1. CaHg$_2$Sb$_2$ (space group I4$_1$/amd): r²SCAN E$_{form}$ -0.4 eV atom⁻¹